{"compound": "bare W(110) substrate", "system": "ordered monolayer of the phosphonic acid C11H25O4P (R-PO(OH)2 → RPO3H* + ½ H2, R = 11-hydroxyundecyl), Γ = 4.72 molecules nm⁻², 1/cell", "method": "BEEF-vdW on rev-vdW-DF2 geometries", "remark": "not checked against measurements", "energy change per molecule on reaction of the gas with the uncoated surface (negative if energy is released) [eV]": -3.08, "work function of the surface without the monolayer [eV]": 5.07}
{"compound": "bare Co(0001)", "system": "ordered monolayer of the amine C12H27N (R-NH2 → RNH2*, R = dodecyl), 5.44 molecules per nm², 2 per cell", "method": "BEEF-vdW on rev-vdW-DF2 geometries", "remark": "not checked against measurements", "energy change per molecule on reaction of the gas with the uncoated surface (negative if energy is released) [eV]": -1.04, "work function of the surface without the monolayer [eV]": 5.14}
{"compound": "bare Cu(111)", "system": "ordered monolayer of the thiol C12H10S (R-SH → RS* + ½ H2, R = biphenyl-4-yl), 3.64 molecules per nm², 1 per cell", "method": "optB88-vdW on rev-vdW-DF2 geometries", "remark": "not checked against measurements; without the metal adatoms that real thiolates bind", "energy change per molecule on reaction of the gas with the uncoated surface (negative if energy is released) [eV]": -1.98}
{"compound": "bare monoclinic HfO2(-111) substrate", "system": "ordered monolayer of the amine C4H11N (R-NH2 → RNH2*, R = butyl), Γ = 2.29 molecules nm⁻², 1/cell", "method": "rev-vdW-DF2", "remark": "not checked against measurements", "energy change per molecule on reaction of the gas with the uncoated surface (negative if energy is released) [eV]": -1.72, "energy change per unit area on reaction of the gas with the uncoated surface (negative if energy is released) [eV/nm²]": -3.9}